Compound & Space group & Case & Method & Result \\
\hline
SnGe3O8 & #3 & +1% uniaxial strain along [001] & rigid-ion Morse (force field) & volume 10 Å³/atom \\
Ni2GeSi & Pmc21 & +2% uniaxial strain along [001] & DFT (PBE) & longest distance from Si to its first shell of neighbours 2.792 Å; mean transverse strain -0.641 % \\
cobalt nickel silicide (CoNi4Si10) & #166 & -1.2% biaxial strain in the (0001) plane & BLYP & density of states within about 0.4 eV of the Fermi level 0.212 states/eV per atom \\
bismuth manganese iron oxide (Bi2MnFeO6) & #146 & +1% biaxial strain in the (0001) plane & DFT (PBEsol) & volume 12 Å³/atom \\